Calculated properties

Cu2 La1 Zn4 (I4/mmm), substitutional yttrium on the lanthanum site (YLa), 1 out of 4 | PET-MAD-S 1.6 (machine-learned potential) | substitution energy E_sub: -0.18 eV
Au1 Ba1 Ge2 In1 (I4mm), substitutional tin on the germanium site (SnGe), 1 out of 10 | SevenNet-l3i5 (machine-learned potential) | substitution energy E_sub: -0.14 eV
Cd2 I1 P3 (C2/c), substitutional tellurium on the iodine site (TeI), 1 out of 6 | DFT (PBEsol) | substitution energy E_sub: 1.38 eV
Ag1 Ba2 In4 Pd3 (C222), substitutional thallium on the indium site (TlIn) (site 2 of 3), 1 out of 12 | PET-OMAD-S (machine-learned potential) | substitution energy E_sub: 0.41 eV
scheelite ScVO4, substitutional niobium on the scandium site (Nb_Sc), 1 out of 8 | DFT (r2SCAN) | substitution energy E_sub: 2.64 eV
Al3 Ta2 Zn3 (Pmmm), substitutional gallium on the zinc site (GaZn) (next to 4 Al, 4 Ta and 4 Zn), 1 out of 12 | DFT (PBEsol) | substitution energy E_sub: 0.14 eV
1T-TiTe2 (P-3m1), substitutional bismuth on the titanium site (BiTi), 1 out of 9 | r2SCAN+D3(BJ) | substitution energy E_sub: 2.83 eV
C1 Hf1 S1 Zr1 (P-6m2), substitutional germanium on the carbon site (GeC), 1 out of 8 | DFT (PBEsol) | substitution energy E_sub: 2.62 eV
Ca1 O2 Zn1 (P3_121), substitutional gallium on the zinc site (GaZn), 1 out of 9 | SevenNet-0+D3(BJ) (machine-learned potential) | substitution energy E_sub: -0.61 eV
Cd4 S3 Se1 (P-4m2), substitutional bismuth on the cadmium site (BiCd) (next to 2 S and 2 Se), 1 out of 16 | r2SCAN+rVV10+SOC | substitution energy E_sub: 2.46 eV
Ru3IrNiAl5 (P4mm), Cu substituting for Ni, 1 in 4 | DFT (r2SCAN) | substitution energy E_sub: 0.53 eV
ω-WB2, substitutional tellurium on the boron site (TeB) (site 2 of 3), 1 out of 32 | r2SCAN+SOC | substitution energy E_sub: 10.37 eV
Al1 Ga2 N4 Sc1 (Pm), substitutional lead on the scandium site (PbSc), 1 out of 4 | DFT (PBEsol) | substitution energy E_sub: 5.99 eV
Cu1 La4 Pt3 (Pmm2), substitutional palladium on the platinum site (PdPt) (site 3 of 3), 1 out of 12 | r2SCAN+SOC (remark: doubtful: it includes the strain energy of another functional's geometry) | substitution energy E_sub: 0.80 eV
fischesserite (Ag3AuSe2), substitutional antimony on the selenium site (SbSe), 1 out of 8 | LAK (remark: doubtful: it includes the strain energy of another functional's geometry) | substitution energy E_sub: 1.16 eV
Ca1 Pd2 Zn2 (P4/mbm), substitutional platinum on the palladium site (PtPd), 1 out of 12 | DFT (PBEsol) | substitution energy E_sub: -0.34 eV
TiTaRuCo (Pmmm), Mn substituting for Ta, 1 in 8 | DFT (PBEsol) | substitution energy E_sub: 0.16 eV
Ca3 O8 V2 (C2/m), substitutional zirconium on the vanadium site (Zr_V), 1 out of 8 | r2SCAN+D3(BJ)-ATM (remark: doubtful: it includes the strain energy of another functional's geometry) | substitution energy E_sub: 1.92 eV
Pb3 S1 Se1 Te1 (P3m1), substitutional bismuth on the selenium site (BiSe) (site 2 of 2), 1 out of 6 | DFT (PBEsol) (remark: doubtful) | substitution energy E_sub: 1.94 eV
Al5 Nb1 Ti1 W1 (P4/mmm), substitutional germanium on the aluminum site (GeAl) (next to 6 Al, 2 Nb, 2 Ti and 2 W), 1 out of 20 | rev-vdW-DF2 (remark: doubtful: it includes the strain energy of another functional's geometry) | substitution energy E_sub: 0.68 eV
Co2 Sc7 Se2 (Imm2), substitutional bismuth on the scandium site (BiSc) (next to 3 Se), 1 out of 21 | hybrid DFT (HSE06) (remark: doubtful: it includes the strain energy of another functional's geometry) | substitution energy E_sub: 0.55 eV
Al5 Ru1 Ti1 (P4/mmm), substitutional niobium on the titanium site (NbTi), 1 out of 4 | DFT (PBEsol) | substitution energy E_sub: 0.33 eV
Ga1 Sb1, substitutional tin on the antimony site (SnSb), 1 out of 16 | PET-OMat-S (machine-learned potential) | substitution energy E_sub: 0.42 eV
In2 O1 Y4 (P2_1/m), substitutional phosphorus on the oxygen site (PO), 1 out of 4 | DFT (r2SCAN) | substitution energy E_sub: 4.56 eV